First-principles data

We ran DFT (r2SCAN) on AuSi (Pnma) and found that its formation energy is 0.1 eV per atom.